Computed values

At the HSE06 level, a (001)-oriented surface of RbNaMgO2 in #15 (6.9-Å-thick slab) shows an EA of 1.56 eV.
At the r²SCAN+D3(BJ)-ATM level, a (101)-oriented surface of Ca5Pd4Ag in #123 (13.7-Å-thick slab) (remark: doubtful: it includes the strain energy of another functional's geometry) shows a surface energy σ of 1.34 J/m2.
According to PET-MAD-S 1.6 (machine-learned potential), W3PN2 in #155 has a bulk modulus K of 240 GPa.
At the HSE12 level, a (010)-oriented surface of Zr5TiZn6 in #65 (20.7-Å-thick slab) (remark: doubtful: it includes the strain energy of another functional's geometry) shows a surface energy σ of 1.93 J/m2.
At the MS-PBEl level, a freestanding sheet of InBiS in #12 (N = 5 layers) shows an ionization potential (IP) of 4.69 eV.
According to HSE06, neutral antisite Ru on the Li sublattice (8-fold site) in Li4RuH6 in #167 (supercell of 44 atoms) has a theoretical electronic gap between occupied and empty levels of 1.276 eV, a net spin magnetization integrated over the cell of 1 Bohr magnetons and a maximum atom-resolved spin moment of 0.520 Bohr magnetons.
According to MS-PBEl, a (101)-oriented surface of NbPd2Al3 in #123 (11.3-Å-thick slab) has a WF of 4.35 eV.
At the HSE06 level, a (010)-oriented film of Hf2TiIrO8 (film thickness ca. 10 Å, Miller indices {110} in the underlying tetragonal lattice, Se substitution at the outermost O positions) (remark: doubtful) shows a density of states N(E) averaged over approximately EF ± 0.2 eV of 0.183 states/eV per atom.
At the PBEsol level, a (11-20)-oriented surface of TaWMo4Al2 in #166 (11.1-Å-thick slab) (remark: doubtful) shows a density of states N(E) averaged over approximately EF ± 0.2 eV of 0.959 states/eV per atom.
At the r2SCAN level, Ag2AsS3 in #44 shows a lattice parameter a of 4.360 Å, a b-axis lattice constant of 11.47 Å, a c of 5.422 Å, a calculated density of 4.740 g/cm3, a ⟨dNN⟩ of 2.348 Å and a shortest interatomic distance of 2.212 Å.
According to AM05, neutral antisite Al on the Fe sublattice in FeGaAl in #107 (supercell of 27 atoms) has a theoretical electronic gap between occupied and empty levels of 0.000 eV.
According to PBEsol+D3, Zn3In2Se6 in P3m1 has a theoretical electronic gap between occupied and empty levels of 0.000 eV.
At the HSE06 level, the (100) surface of Y5SnSe4 in I4/m (18.3 Å film) shows a theoretical energy band gap of 0.00 eV.
At the r2SCAN level, MnFe7 in #139 (remark: doubtful; without LO-TO splitting) shows a highest optical phonon frequency at Γ of 293 cm^-1.
According to HSE06, a neutral O-site vacancy (site 1 of 6) in ordered Hf0.75Zr0.25O2 in #38 (supercell of 24 atoms) has a theoretical largest gap near EF of 3.302 eV and a theoretical electronic gap between occupied and empty levels of 2.168 eV.
At the SCAN+rVV10 level, Au substituting for Sn in alpha-PbO2-type SnO2 in Pbcn (25% Au) shows a net spin magnetization integrated over the cell of 1 Bohr magnetons and a maximum atom-resolved spin moment of 0.405 Bohr magnetons.